PW6B95-D3(BJ)//ωB97X-D3(BJ) run on product complex of the vapor-phase ligand redistribution WH3Cl3 + BH3 → WH4Cl2 + BH2Cl, spin multiplicity 1 (remark: not checked against measurements) finished: 298 K enthalpy referenced to the isolated reactants = -113.5 kJ mol⁻¹